Calculated properties

DFT (r2SCAN) gives PdMg2Ba2 in No. 15 a formation energy of -0.3 eV per atom. r2SCAN+U predicts that CrCuBaF7 in No. 9 has an elastic constant (C44) of 37.6 GPa, an elastic constant (C55) of 34.1 GPa, an elastic constant (C66) of 27.5 GPa, an elastic constant (C15) of 4.1 GPa, an elastic constant (C25) of -0.1 GPa and an elastic constant (C35) of 8.0 GPa. DFT (r2SCAN) predicts that Al12MgSc3 in No. 123 has a calculated band gap of 0.0 eV. DFT (r2SCAN) predicts that ScAgGeS3 in No. 63 has an electrons per atom (filled shells, Ag 4d) of 9.7, a band centre from the valence band top (filled shells, Ag 4d) of -3.88 eV, an electrons per atom (filled shells, Sc 3d) of 1.6, an electrons per atom (filled shells, Ge 4s) of 1.8, a band centre from the valence band top (filled shells, Ge 4s) of -7.05 eV and an electrons per atom (filled shells, Ge 4p) of 2.0.